(111) cubic ScNi2Ga surface in Fm-3m, terminated by Sc over Ni / DFT-r2SCAN / work function φ 2.70 eV
triclinic Y4Hf3O12 in P-1, vacancy on the oxygen sublattice (VO), Wyck. 2i, x/a = 0.33, y/b = 0.42, z/c = 0.53 / DFT-HSE06 (remark: further charges may be stable) / charge-state transition level (+2/+1) referenced to the VBM 3.91 eV / charge-state transition level (+2/+1) under the CBM 2.21 eV / charge-state transition level (+1/0) referenced to the VBM 4.22 eV / charge-state transition level (+1/0) under the CBM 1.89 eV
4H-ZnS in P63mc / r2SCAN with HSE06 band edges / Fermi-level limit for hole doping measured upward from the top of the valence band -0.36 eV / n-type doping limit below the CBM 0.17 eV
VRh3 in Pm-3m, (110) surface, ending in 2 Rh over VRh / DFT-r2SCAN / work function φ 4.25 eV